HfZrO4 in Pc, Al on Zr's site next to interstitial H, polar orthorhombic phase, Hf and Zr in alternate (001) planes, charge 0, atom: O with 2 Hf at 2.04 to 2.15 Å and 1 Zr at 2.05 Å, 1.8 Å from the defect by HSE06 ΔSCF on r2SCAN geometries (remark: such values missed their lab check) -> core-level O 1s binding-energy shift (relative to the same site in the perfect crystal) -0.46 eV, core-level O 1s binding-energy shift (relative to the mean over O's sites in the perfect crystal) -0.23 eV
amorphous Ga-Zn mixed oxide with a molar Ga-to-Zn ratio of 2:1, Ga atom (bonded to 5 O; to 4 O without the defect; 2.48 Å from the defect) at interstitial H (charge +1; as a hydroxyl; nearest metals Ga at 2.4 Å, Ga at 2.5 Å, Zn at 2.8 Å, Zn at 2.9 Å and Zn at 3.3 Å) by r²SCAN (remark: such values missed their lab check; a learned potential made the glass; includes a lasting rearrangement of the glass) -> quadrupole coupling C_Q of ⁷¹Ga -23.5 MHz, field-gradient asymmetry η 0.67
a shorted capacitor of polar (Pca21) Hf0.5Zr0.5O2 (001) between Mo(110) electrodes, 10 cation planes thick, ordered alloy, bcc Mo strained to fit the film, abrupt single-domain model, polarization counted from cubic fluorite, planes counted from the interface that the polarization points away from by r2SCAN+rVV10 (remark: not checked against measurements) -> out-of-plane polar cation-anion offset in cation plane 8 0.29 Å, out-of-plane polar cation-anion offset in cation plane 9 0.28 Å
amorphous InGaZnO4 of low density (5.24 g/cm³), In atom (bonded to 4 O at 2.02 to 2.15 Å), defect-free, quenched sample 7 by r2SCAN with semicore states (remark: such values missed their lab check, which had only other elements; a learned potential made the glass) -> quadrupole coupling C_Q of ¹¹⁵In 236 MHz
amorphous SiO2 with 4.1 OH/nm², reaction [C4H9O3P]H* + Hf(MeCp)2Me(OMe) → [C4H9O3P]Hf(MeCp)2(OMe)* + CH4 (Hf(MeCp)2Me(OMe) = methoxo(methyl)bis(methylcyclopentadienyl)hafnium) at a full inhibitor layer of butylphosphonic acid (bound by BuPO3H2 + OH* → PC4H10O3* + H2O; 3.4 per nm²), less one molecule per cell,, lateral cell area 1.45 nm², under 10 Pa of gas by transition-state theory on ωB97M-V//r2SCAN+rVV10 (remark: not checked against measurements; from a constrained structure, not a true saddle; one patch of a glass that a learned potential made; the slab has a lower form; the true top may be higher; with estimated vibrations) -> log10 of the net rate per site in s⁻¹, ignoring competing reactions (150 °C) 1.4, log10 of the net rate per site in s⁻¹, ignoring competing reactions (250 °C) 0.4, log10 of the net rate per site in s⁻¹, ignoring competing reactions (350 °C) -0.2
amorphous Al2O3 with 7.2 OH per nm², reaction [CH3O3S]* + MoCl5 → Cl* + [CH3O3S]MoCl4 at a full inhibitor layer of methanesulfonic acid (bound by MeSO3H + OH* → CH3SO3* + H2O; 3.6 per nm²), 1.11 nm² cell by rev-vdW-DF2//r2SCAN+rVV10 (remark: not checked against measurements; one patch of a glass that a learned potential made; the slab has a lower form) -> reaction energy (from the separated reactants to the separated products) 0.71 eV
asymmetric 61.9° grain boundary (1 -5 5)/(-7 -1 1) (Σ17) in fcc Ir by LAK + Landauer transport (remark: the same calculation in r2SCAN missed its lab check) -> specific resistance 0.508 fΩ m², mean electron reflection probability (incident from the (1 -5 5) grain) 49.8 %, mean electron reflection probability (incident from the (-7 -1 1) grain) 50.7 %, Landauer conductance per area 0.9900 ×10¹⁵ S/m²
epsilon-Ti2N in P42/mnm by r²SCAN (remark: not checked against measurements) -> squared Drude plasma energy (along a) 9.87 eV², squared Drude plasma energy (along c) 27.0 eV²
gaseous IrCl3Br, name: bromotrichloroiridium by ωB97X-D3(BJ) (remark: a ground state's spin is unsure) -> zero-point energy 0.128 eV, lowest harmonic wavenumber 42 cm-1, highest harmonic wavenumber 412 cm-1
the gas-phase dissociative electron attachment e⁻ + AsCl2(NEtMe) → AsCl2 + NEtMe⁻ by r2SCAN-D4//ωB97X-D3(BJ) (remark: not checked against measurements) -> thermochemical threshold energy at 0 K 1.81 eV
Ta(CH3O)2(NH3)_ad on N-term. ε-TaN(10-11) by rev-vdW-DF2 (remark: this method missed its lab check) -> formation energy (against Ta(s), CH4(g), H2O(g), NH3(g) and H2(g)) -2.23 eV
gas-phase dissociative electron attachment e⁻ + SiF(NHMe) → Si(NHMe) + F⁻ by r2SCAN-D4//ωB97X-D3(BJ) (remark: not checked against measurements) -> thermochemical threshold energy at 0 K 2.91 eV
an isolated pair of neutral He and Na atoms, lowest electronic state found, positive if the Na end is positive by scalar-relativistic r2SCAN -> dipole moment (0.25 Å apart) -0.55 D, dipole moment (0.3 Å apart) -0.70 D, dipole moment (0.35 Å apart) -0.76 D, dipole moment (0.4 Å apart) -0.79 D, dipole moment (0.45 Å apart) -0.81 D, dipole moment (0.5 Å apart) -0.90 D
(32-53) twin in hcp Zr by GGA-PBEsol (remark: the same calculation in r2SCAN missed its lab check; a lower structure may exist; may depend on the cell's size) -> grain boundary energy 0.575 J/m²
SiI3CH3 adsorbed on Si-terminated TiSi(210) (axes b < c < a) by optB88-vdW//rev-vdW-DF2 (remark: the same calculation in rev-vdW-DF2 missed its lab check; an adsorbate has partly split; some starts fell apart, so it may be short-lived) -> adsorption energy (negative if bound) -2.01 eV, formation energy (against CH4(g), SiH4(g), HI(g) and H2(g)) -4.02 eV
4H-SiC:Sb (P63mc, [Sb] = 1.0×10²¹ cm⁻³, 2.08% of C sites), uncharged dopants in a regular array, each on a hexagonal site next to 4 silicon atoms, r2SCAN lattice as before doping, 3m symmetry at the dopant, SOC ignored by LAK on r2SCAN geometries (remark: the same calculation in HSE06 missed its lab check; another form is close in energy, and other methods may prefer it) -> optical effective mass (undoped host with as many electrons in rigid bands) 0.443 m_e, unscreened plasma energy (undoped host with as many electrons in rigid bands) 1.77 eV
pristine C54-TiSi2(001), MoO2Cl2 adsorbed on a full inhibitor layer of acetic acid (bound by AcOH → C2H3O2* + H*; 3.2 per nm²), less one molecule per cell,, 1.57 nm² supercell by r2SCAN+rVV10 (remark: not checked against measurements; the slab has a lower form) -> molecular adsorption energy (negative if bound) -3.13 eV
clean W(110), reaction MoO2Cl2 → MoO2Cl* + Cl* at a full inhibitor layer of pyridine (bound by pyridine → C5H4N* + ½ H2; 4.7 per nm²), 1.48 nm² supercell by optB88-vdW//r2SCAN+rVV10 (remark: not checked against measurements; the inhibitors move aside, over an unknown barrier; the top may be a constrained point on the way into the layer) -> transition-state energy (relative to the separated reactants) 0.12 eV
the gas-phase reaction MoOF4 + Si(OH)(OSiH3)3 → Mo(OSi(OSiH3)3)(OH)F4, second reactant: a molecular model of a lone silanol; surface modeled: silica by PBE0-D3(BJ)//ωB97X-D3(BJ) (remark: not checked against measurements) -> reaction enthalpy at 298 K 8.1 kJ/mol
an O vacancy in amorphous In-Ga oxide (In:Ga = 1:5), mean over sites, Fermi level at the conduction band minimum, against ½O2 by r²SCAN (remark: a learned potential made the glass; not checked against measurements) -> formation energy (charge +2) 3.97 eV, formation energy (charge 0) 4.04 eV
bare Mo(110), reaction C6H6N* + H2 → aniline + H* at a full inhibitor layer of aniline (bound by aniline → C6H6N* + ½ H2; 2.6 per nm²), 1.54 nm² cell, gas at 10 Pa by transition-state theory on rev-vdW-DF2//r2SCAN+rVV10 (remark: r2SCAN+rVV10 missed its lab check on layers' densities and losses; a higher saddle may lie on the way; the loss may only thin the layer) -> log10 of the net rate per site in s⁻¹, ignoring competing reactions (150 °C) -19.6, log10 of the net rate per site in s⁻¹, ignoring competing reactions (250 °C) -14.1, log10 of the net rate per site in s⁻¹, ignoring competing reactions (350 °C) -10.5, log10 of the net rate per site in s⁻¹, ignoring competing reactions (450 °C) -7.9
layered hexagonal phase of Al0.67Sc0.33N with a boron cation fraction of 8.33%, constrained to stay flat, in-plane lattice fixed to that of wurtzite (0001) at 0% biaxial strain, one Al28Sc16B4N48 special quasirandom structure by r2SCAN+rVV10 (remark: not checked against measurements) -> lattice constant a 3.245 Å, lattice constant c 4.603 Å
aqueous cleavage of the Si-N bond of Si(NHSiH3)2(OH)-NHSiH3 (a cluster model of silicon nitride) by water (helped by NH4⁺), 3 additional explicit H₂O, etchant at 1 mol L⁻¹, associative reaction path by r2SCAN-D4/SMD//B3LYP-D4 (remark: this method missed its lab check; ωB97M-V's Si-N barriers are far below those from measured etch rates) -> Gibbs energy barrier at 25 °C (largest rise from the reactants or any minimum reached first) 86.4 kJ/mol, log10 of the Eyring rate per bond in s⁻¹ (25 °C, 1 mol/L of etchant) -2.3
MoONCl3* decomposition to MoONCl2* + Cl* over Mo/N-terminated β-Mo2N(001) by r2SCAN+rVV10//rev-vdW-DF2 (remark: the same calculation in rev-vdW-DF2 missed its lab check) -> activation barrier from the adsorbed reactant 0.24 eV
clean NiSi(010) (Pnma setting, b the shortest axis), Zn atom (bonded to 2 C, and to 2 Si and Ni of the surface) of intact adsorbed ZnMe2, adsorbate coverage of 0.89 per nm² by r2SCAN ΔSCF on r2SCAN+rVV10 geometries (remark: its lab check passed, but had no case like this; the thin slab distorts; the surface is metastable, as it has a lower form; its calibration, in a metal, may not carry over; at best metastable, as a reacted form is lower) -> core-level Zn 2p3/2 binding energy (from the Fermi level, calibrated to one measured line) 1021.10 eV
bare Ru(0001), reaction [C2H3O2]* + Ru(EtCp)(dmpd) → dmpd* + [C2H3O2]Ru(EtCp)* (Ru(EtCp)(dmpd) = (2,4-dimethylpentadienyl)(ethylcyclopentadienyl)ruthenium) at a full inhibitor layer of acetic acid (bound by AcOH → C2H3O2* + ½ H2; 7.6 per nm²), less one molecule per cell,, 1.57 nm² cell, gas at 10 Pa by transition-state theory on optB88-vdW//r2SCAN+rVV10 (remark: not checked against measurements; from a constrained structure, not a true saddle; the final products' energy is unknown; with estimated vibrations) -> log10 of the net rate per site in s⁻¹, ignoring competing reactions (150 °C) -48.7, log10 of the net rate per site in s⁻¹, ignoring competing reactions (250 °C) -39.6, log10 of the net rate per site in s⁻¹, ignoring competing reactions (350 °C) -33.4
TS2 of the aqueous Si(OSiH3)2F-OSiH3 + H2O reaction assisted by H3PO4 (Si–O cleavage, cluster model of SiO2), 3 further explicit waters, etchant at 1 mol/L, associative path; at this point: H transfer by B3LYP-D4/C-PCM -> Si-O distance (bond to the leaving group) 1.658 Å, magnitude of the imaginary frequency 573 cm-1
D022-TiGa3 in I4/mmm by LAK (remark: not checked against measurements) -> ballistic conductance per area (across the (001) plane) 0.494 ×10¹⁵ S/m², ballistic conductance per area (across the (100) plane) 0.546 ×10¹⁵ S/m², ballistic conductance per area (across the (110) plane) 0.498 ×10¹⁵ S/m², ballistic conductance per area (across the (101) plane) 0.546 ×10¹⁵ S/m², ballistic conductance per area (across the (111) plane) 0.503 ×10¹⁵ S/m², ballistic conductance per area (mean over all planes) 0.522 ×10¹⁵ S/m²
clean monoclinic ZrO2(-111) slab, surface Zr atom (bonded to 6 O, and to O of the adsorbate; 1.3 Å below the adsorbate-free surface's top heavy atom; one of 2 alike) beside reacted HCOOH (split into CHO2 (on Zr) and H (on O)), adsorbate coverage of 0.75 per nm² by PBEsol ΔSCF on r2SCAN+rVV10 geometries (remark: its lab check passed, but had no case like this; its calibration, in a metal, may not carry over; other products may be lower; less sure for a transition metal in a compound) -> core-level Zr 3d5/2 binding energy (from the vacuum level of the adsorbate-free surface, calibrated to one measured line) 186.50 eV
bare Co(0001), MoCl5 adsorbed on a full inhibitor layer of acetic acid (bound by AcOH → C2H3O2* + ½ H2; 6.8 per nm²), 1.47 nm² cell by optB88-vdW//r2SCAN+rVV10 (remark: not checked against measurements; the adsorbed precursor is ionized, so this holds only at about one per cell) -> molecular adsorption energy (negative if bound) -1.52 eV
gaseous SbS2, name: antimony disulfide by binary-encounter-Bethe (BEB) theory on Hartree-Fock orbitals with an ωB97M-V threshold (remark: not checked against measurements; its ionization threshold is unsure) -> electron-impact ionization rate coefficient (Maxwellian electrons, kT = 2 eV) 5.8e-16 m³/s, electron-impact ionization rate coefficient (Maxwellian electrons, kT = 3 eV) 4.2e-15 m³/s, electron-impact ionization rate coefficient (Maxwellian electrons, kT = 5 eV) 2.3e-14 m³/s, electron-impact ionization rate coefficient (Maxwellian electrons, kT = 10 eV) 1e-13 m³/s
beta-Si3N4 (0001) surface bearing 6.0 NH2 and 6.0 NH per nm², etch step (*N)2SiF2 + NH3(g) → (*N)SiF2(NH2) + *NH (NH3 breaking the Si-N back bond; once the site has reacted with 1 HF; the site also has a dative bond to *NH2), 1.50 nm² surface cell by ωB97M-V//r2SCAN+rVV10 with a CCSD(T) cluster correction (remark: r2SCAN+rVV10 missed its lab check on barriers) -> activation barrier (from the adsorbed state) 1.56 eV, transition-state energy (relative to the separated reactants) 1.15 eV